Computed values

Ru [P63/mmc], Pb on Ru's site at the coherent twin boundary on (10-11) by r2SCAN (remark: not checked against measurements) → segregation energy at the smaller site in the fault plane (negative = bound) -0.087 eV, segregation energy at the lowest-energy site near the fault (negative = bound) -0.293 eV
a-SiOC (9 at.% C, H-free, Si42C10O64 supercell), one H2O molecule, min.-energy site, 1 cell, d(center–nearest atom) = 2.67 Å in pristine glass, min. contact d(H···O) = 1.94 Å by r2SCAN+rVV10 (remark: not checked against measurements; the glass is a bond-switching model; for the intact gas, which may also react with the glass) → solution energy E_sol (gas-phase reference, negative = bound) -0.64 eV, vibrational zero-point contribution to the solution energy E_sol 0.09 eV
free-standing Hf0.5Zr0.5O2 slab (parent phase: polar orthorhombic Pca21, orientation: (011), cation layers: 8), c as the polar axis, Hf layers alternating with Zr layers, 37 Å² surface cell with 2 H2O added to each side and 1 H⁺ removed from the positive side and placed on the negative side by r2SCAN+rVV10 (remark: not checked against measurements) → d_avg(H2O–cation) for 1-coordinate H2O at the negative polar surface 2.29 Å, mean Bader charge on H2O bonded to 1 cation at the negative polar face 0.03 e
reaction Co(tmeda)Cl2* → CoCl2* + tmeda* on Co(0001), tmeda: tetramethylethylenediamine by rev-vdW-DF2 (remark: this method missed its lab check; a lower path, on which other bonds change too, may exist; the barrier may be far too high, as the path may not begin at the reactant's lowest pose; it probably has a faster way to split; only an estimate, as no saddle converged) → transition-state level on the energy profile, with the gas-phase reactant as zero -1.37 eV